Simulation summary

HSE06 predicts that SrZnF4 (I41/a) has a calculated lowest direct bandgap of 7.61 eV. r2SCAN+rVV10 gives Tl2ZnSiSe4 (I-42m) a density of 6.67 g/cm^3, a formation energy with respect to competing phases of 6 meV/atom and an E_coh per atom of 3.36 eV atom⁻¹. GW (G0W0@r2SCAN) gives MgTa2S4 (Pmma) (start: r²SCAN) a calculated band gap of 0.69 eV. r2SCAN gives CuGeF7 (Imma) a maximum magnetic moment on an individual atom of 1.19 μB, a Js of 0.00 T and an energy change from FM to the most stable non-FM ordering of -52 meV per magnetic atom. r2SCAN+U+rVV10 gives FeMoI4Cl (C2/m) a net magnetization of 0.00 μB per atom. BEEF-vdW against the same mixture predicts that BaSiO2Cl2 (P63/mmc) (compare: mixture) (remark: relaxed again to a c axis 7% longer than its try's) has a ΔE vs. competing-phase mixture (BEEF-vdW) of 33 meV/atom. PBE gives LaHfBO5 (C2) a volume per atom of 13.2 Å³/atom. r2SCAN+U gives LaAc3Fe4O12 (Pmc21) a formation enthalpy of -2.85 eV atom⁻¹.